Compound	Space group	Case	Method	Result
monoclinic WMo6C7	Cm, #8	-	PET-OMat-S (machine-learned potential)	bulk modulus B0 350 GPa
zinc-blende Si0.5Ge0.5	-	+1.2% biaxial strain in the (110) plane	PBE	minimum optical phonon frequency ω_min at the Γ point (imaginary modes negative) 388.9 cm-1